Simulation summary

LAK on r2SCAN geometries run on In-Ga-Zn oxide (amorphous, 3:1:1 metal atomic ratio), Ga atom (bonded to 4 O at 1.81 to 1.95 Å), non-defective cell, melt-quench realization 6 (remark: such values missed their lab check; a learned potential made the glass) finished: quadrupole coupling C_Q of ⁷¹Ga = 23.2 MHz
PBE0-D3(BJ)/SMD//B3LYP-D4 with no outer waters run on aqueous conversion of [Pb(C4H3O6)(H2O)]⁻ (distorted seesaw, singlet, ligand bound by 1 alcohol O, 1 alcohol OH and 1 carboxyl O, protonated at coordinated alcohol O) to [Pb(C4H3O6)]⁻ (trigonal pyramidal, singlet, ligand bound by 1 alcohol O and 2 carboxyl O, protonated at alcohol O), balanced by liquid water; ligand, in any protonation state: L-tartrate (remark: not checked against measurements) finished: standard Gibbs energy change at 25 °C = -13.4 kJ/mol
PBEsol on HSE06 geometries run on 4H-SiC, vanadium at the Si position paired with Mg at the Si position, 4H polytype, charge +1, spin 1, on the hexagonal site of Si and the quasi-cubic site of Si, about Cs symmetry, nucleus: Si with 4 C at 1.86 to 1.89 Å, 1.86 Å from the atom with the most spin, mean of 2 alike (remark: the isotropic part lacks core polarization) finished: isotropic ²⁹Si hyperfine coupling a = 6.86 MHz, axial ²⁹Si hyperfine coupling b (A∥ = a + 2b) = -0.57 MHz
r²SCAN run on anatase TiO2 (space group I41/amd), Mg on Ti's site, net spin 1 μB at charge +1 and 0 μB at charge 0 (remark: the same atoms are lower as another defect; such values missed their lab check) finished: effective phonon energy (charge +1, along the +1/0 configuration coordinate) = 34 meV, relaxation energy (charge 0, from the geometry of charge +1) = 1.24 eV, Huang Rhys factor (charge 0, from the geometry of charge +1) = 25, effective phonon energy (charge 0, along the +1/0 configuration coordinate) = 43 meV, emission width at 0 K (electron capture at charge +1) = 0.61 eV
RPBE//rev-vdW-DF2 run on fragmentation of surface-bound Al(C2H5)3 into Al(C2H5)2 and C2H5 adsorbates on Al-terminated Al3Ta(110) after preadsorption of 5.0 × 10¹⁴ I atoms/cm², lateral cell area: 1.4 nm² (remark: an adsorbed state may be short-lived; the saddle has no imaginary mode on a rigid slab; the reactant is unbound in this method, so this means little) finished: activation barrier from the adsorbed reactant = 0.73 eV
r2SCAN+rVV10 run on bare Ru(0001), band of the antisymmetric C-H stretch of CH3 bonded to three Ru (2 modes per cell) at the reacting site before the step Me* → CH2* + H* (earlier: Me is adsorbed alone), 1.0 nm² cell (remark: such values missed their lab check in r2SCAN+rVV10) finished: harmonic wavenumber (intensity-weighted mean) = 2839 cm-1, anharmonic wavenumber (Morse estimate) = 2693 cm-1, harmonic wavenumber with D in place of H = 2095 cm-1
r²SCAN run on tin interstitial in amorphous Ni50Zr50, optimized from starting points in the largest free-volume pockets, avg. over sites (remark: not checked against measurements; a learned potential made the glass; some hops end in hardly any well) finished: solution energy at the easiest hop's saddle (against bulk Sn) = 0.62 eV
optB88-vdW//rev-vdW-DF2 run on SiHCl2 adsorbed on Si-terminated CoSi2(111) precovered with 3.4 (EtCp) per nm², 1.49 nm² cell (remark: the same calculation in rev-vdW-DF2 missed its lab check on clean surfaces; the layer has a lower arrangement that the search missed; the clean surface's cell may differ in width) finished: change in adsorption energy from the clean surface (positive if weaker) = 0.18 eV
rev-vdW-DF2 run on decomposition of surface-bound CH3OH to surface-bound CH2OH and H on Mo(110) with 5.3 coadsorbed Cl atoms per nm², lateral cell area: 1.12 nm² (remark: this method missed its lab check on clean surfaces' barriers; the barrier may be too high, as the path starts above the reactants' lowest state) finished: activation barrier from the adsorbed reactant = 0.96 eV, energy of the transition state less that on the clean surface, both relative to the gas = 0.44 eV
r²SCAN run on interstitial H atom near the interface of Al0.5Ga0.5N strained in-plane to GaN(0001), Al0.5Ga0.5N side, 6.3 Å from interface 1, adjacent GaN (0001) with Ga polarity, charge state +1 at a 1 Ga + 1 N site, charge state -1 at a 1 Al + 2 Ga site (remark: one site in one model; the H stays a proton, with its electrons on the stack's own atoms; its depth differs with its charge; the same calculation in HSE06 missed its lab check) finished: effective correlation energy U (charge 0) = -1.64 eV
r2SCAN+rVV10//rev-vdW-DF2 run on atomic I on Si-terminated PtSi(011) (b < a < c setting) with 17.7 Pt per nm² preadsorbed, lateral cell area: 1.58 nm² (remark: the same calculation in rev-vdW-DF2 missed its lab check on clean surfaces) finished: adsorption energy (negative if bound) = -2.92 eV, change in adsorption energy from the clean surface (positive if weaker) = -0.04 eV
r2SCAN+rVV10 run on clean m-HfO2(-111), C atom (in C12H10Co2O6; bonded to O and Co; one of 4 alike) of reacted dicobalt hexacarbonyl tert-butylacetylene (rearranged), adsorption density 0.76 nm⁻² (remark: other products may be lower) finished: bond length C-O = 1.14 Å, bond length C-Co = 1.81 Å, height above the adsorbate-free surface's top heavy atom = 2.3 Å
GGA-PBEsol run on O diffusion along the coincidence-site-lattice interface between Rh(111) and β-Si3N4(0001), 25:3 lattice match, 30° rotation, strains of 2% and 2% in Si3N4 (remark: the same calculation in r2SCAN missed its lab check; an idealized interface) finished: energy of the substitutional O above the most stable state of O there = 0.00 eV
r2SCAN ΔSCF on r2SCAN+rVV10 geometries run on clean (0001) surface of β-Si3N4, N atom (bonded to 3 Si) of intact adsorbed trisilylamine, adsorption density 0.67 nm⁻² (remark: not checked against measurements; the surface is metastable, as it has a lower form; at best metastable, as a reacted form is lower) finished: core-level N 1s binding-energy shift (relative to N bonded to 3 Si in gaseous SiH3(NSi2H6)) = 0.58 eV, initial-state part of the N 1s shift (relative to N bonded to 3 Si in gaseous SiH3(NSi2H6)) = 2.08 eV, final-state (screening) part of the N 1s shift (relative to N bonded to 3 Si in gaseous SiH3(NSi2H6)) = -1.50 eV
B3LYP-D4/C-PCM run on third transition state of H2PO4⁻ attack on the silicon nitride model cluster Si(NH2)(OH)2-NH2 in aqueous solution (Si–N cleavage pathway), 3 further explicit waters, etchant at 1 mol/L, associative path; at this point: Si-N breaks finished: Si-N distance (bond to the leaving group) = 2.722 Å, magnitude of the imaginary frequency = 110 cm-1
HSE06 on r2SCAN geometries run on amorphous In-Zn oxide (In:Zn = 2:1), In atom (with a share of the trapped electrons; neighbours O at 2.14, 2.21, 2.22 and 2.32 Å; nearest metal In at 2.97 Å; 3.24 Å from the defect) at interstitial H (charge -1; as a hydroxyl; nearest metals Zn at 2.5 Å, Zn at 2.6 Å, In at 2.7 Å, In at 2.8 Å and In at 2.9 Å) (remark: such values missed their lab check, which had only other elements; a learned potential made the glass; metals trap two of the electrons, and in HSE06 such forms are almost never as stable as charge +1; includes a lasting rearrangement of the glass) finished: quadrupole coupling C_Q of ¹¹⁵In = -213 MHz, field-gradient asymmetry η = 0.67
ωB97M-V/C-PCM//B3LYP-D4 run on Si–H bond cleavage in SiH2(OH)-H by F⁻ in aqueous solution, extra explicit waters: 3, etchant: 1 M, mechanism: associative (remark: this method missed its lab check; the change with temperature is unreliable) finished: log10 of the Eyring rate per bond in s⁻¹ (80 °C, 1 mol/L of etchant) = 0.1
r2SCAN with half a core hole run on In-Ga-Zn oxide (amorphous, 2:2:1 metal atomic ratio), O atom (neighbours Zn at 2.06 Å (which has 4 O), In at 2.13 Å (5 O), In at 2.13 Å (5 O), In at 2.19 Å (6 O)), pristine structure from quench run 5, 1 eV line broadening, absolute energy scale set by the measured peak of ZnO (remark: not checked against measurements; a learned potential made the glass) finished: peak cross-section of the O K-edge absorption (1st of 2 peaks) = 1.26 Mb, peak cross-section of the O K-edge absorption (2nd of 2 peaks) = 0.99 Mb
rev-vdW-DF2 run on Pd(111) slab with a single Sc-for-Pd substitution at 2.3 Å depth (remark: this method missed its lab check on pure metals) finished: substitution energy (Sc taken from solid Sc, Pd returned to solid Pd) = -4.11 eV, segregation energy (from the like site 4.5 Å deep, negative if this site is favored) = -0.29 eV
rev-vdW-DF2 run on hydroxylated α-cristobalite SiO2(101) (single silanols, 4.9 OH/nm²), band of the rock of CH3 bonded to Al (the lower in wavenumber of 2 such; 2 modes per cell) at the reacting site after the step Hf-O-H* + AlMe3 → Hf-O-AlMe2* + CH4 (earlier: HfCl4 binds at O-H and loses Cl as HCl, then H2O replaces the grafted group's Cl with OH, releasing HCl (three times)), A_cell = 1.6 nm² (remark: such values missed their lab check in r2SCAN+rVV10; the product may have lower forms) finished: harmonic wavenumber (intensity-weighted mean) = 594 cm-1
r²SCAN run on amorphous In-Zn-O with In:Zn = 1:5, O atom (bonded to 3 Zn; to 4 Zn without the defect; 3.76 Å from the defect) at an O vacancy holding one H (charge +1; as H on metal; the missing O was bonded to 1 In and 3 Zn; nearest metals In at 2.0 Å, Zn at 2.1 Å, Zn at 2.3 Å, Zn at 3.1 Å and Zn at 3.2 Å) (remark: such values missed their lab check; a learned potential made the glass) finished: quadrupole coupling C_Q of ¹⁷O = 4.63 MHz, field-gradient asymmetry η = 0.59
CCSD(T)//ωB97X-D3(BJ) run on gas-phase reaction WO(CH3O)2Cl2 + CH3OH → WO(CH3O)3Cl + HCl (remark: the same calculation in ωB97M-V missed its lab check on transition metals' reaction enthalpies) finished: reaction enthalpy at 298 K = 4.8 kJ/mol
HSE run on V_O+N near the interface of the HfO2/SiO2/Si(001) stack, d = 0.1 Å from interface 1 (upper Si(001)/a-SiO2 interface) into amorphous SiO2 (remark: one site in one model) finished: net spin moment (charge state -1) = 0.00 μB, length of the N atom's shortest bond, to Si (charge state -1) = 1.622 Å, intrinsic atomic orbital (IAO) charge of the N atom (charge state -1) = -1.16 e
r²SCAN run on H interstitial in amorphous Ga-Sn-Zn-O (Ga:Sn:Zn = 1:2:4), EF = EC, 12 sampled sites capable of trapping electrons (remark: a learned potential made the glass; not checked against measurements) finished: share of sites whose stable charge is +1 = 100 %
HSE06 on r2SCAN geometries run on amorphous In-Zn-O with In:Zn = 5:1, O atom (bonded to 4 In; 3.09 Å from the defect) at an O vacancy holding one H (charge +1; as H on metal; the missing O was bonded to 3 In and 1 Zn; nearest metals In at 2.1 Å, In at 2.2 Å, In at 2.6 Å, Zn at 3.3 Å and In at 3.4 Å) (remark: such values missed their lab check; a learned potential made the glass) finished: quadrupole coupling C_Q of ¹⁷O = 1.94 MHz
r2SCAN+rVV10 run on t-Hf0.75Zr0.25O2:Gd (P42/nmc) with 6.25% Gd on the cation sublattice and 1.56% charge-compensating V_O on the O sublattice, no applied stress, one SQS realization with cell contents Hf23Zr7Gd2O63 (remark: this method missed its lab check) finished: mean static permittivity (at fixed strain) = 52.8, lowest principal static permittivity (at fixed strain) = 21.7, middle principal static permittivity (at fixed strain) = 55.4, highest principal static permittivity (at fixed strain) = 81.3
HSE06 band edges on the r2SCAN+rVV10 line-up run on zero-bias (short-circuit) capacitor with Rh(110) contacts on both sides of a P21/c HfO2(001) layer, film of 8 cation layers held to the polar phase's cell, 2-fold axis a along the polar phase's long axis, face-centred cubic Rh in-plane strained to the film, abrupt, single domain (remark: this method missed its lab check) finished: electron barrier (mean of both interfaces) = 2.12 eV, hole barrier (mean of both interfaces) = 3.63 eV
DD-PBE0 on HSE06 geometries run on cubic Y2O3 (space group Ia-3), F on O's site next to Hf on Y's site, charge -1, spin 1/2, on the Y site with 6 O at a mean 2.28 Å, about C1 symmetry, nucleus: F with 3 Y at 2.26 to 2.38 Å, part of the defect, 2.32 Å from the atom with the most spin finished: isotropic ¹⁹F hyperfine coupling a = 9.61 MHz, axial ¹⁹F hyperfine coupling b (A∥ = a + 2b) = 1.98 MHz, net spin on the atom (in its Voronoi cell) = 0.004 electrons
transition-state theory on r2SCAN+rVV10 run on hydroxylated α-Al2O3 substrate, (0001) face, bridging OH site density 15.3 nm⁻², reaction O-AlMeCl* + O3 → O-AlCl(CH2-OOOH)* (oxidant's insertion; following O-H* + AlMe2Cl → O-AlMeCl* + CH4; the grafted Al is bonded to one O and two OH of the surface), lateral cell area of 1.37 nm² (remark: not checked against measurements; a barrierless path may exist; one determinant describes ozone poorly) finished: log10 of the rate constant of crossing the barrier in s⁻¹ (from the adsorbed state, 400 °C) = 11.0
RPBE run on single Co adatom at a close-packed step of fcc Co(100) finished: distance to the nearest Co atom (at the step's foot) = 2.35 Å, Bader charge (at the step's foot) = 0.02 e, magnitude of its Hirshfeld spin moment (at the step's foot) = 2.05 μB
ωB97M-V//ωB97X-D3(BJ) run on the gas-phase dissociative ionization e⁻ + Cr(CO)4(NH3) → Cr(CO)4⁺ + NH3 + 2 e⁻ (remark: not checked against measurements; far from the other functionals; a ground state's spin is unsure) finished: thermochemical threshold energy at 0 K = 7.53 eV
RPBE + harmonic transition-state theory on rescaled rev-vdW-DF2 geometries and vibrations run on H in-diffusion at the Si-terminated (011) surface of MnP-type RhSi, axes b < a < c, the most weakly bound atom of an adsorbed layer of 10.1 H atoms/nm² (8 per cell), with the others left on the surface, from its most stable site on the surface to that up to 2.15 Å deep, no tunneling (remark: not checked against measurements) finished: log10 of the rate constant in s⁻¹ (200 °C) = 2.0, log10 of the rate constant in s⁻¹ (300 °C) = 3.9, log10 of the rate constant in s⁻¹ (400 °C) = 5.2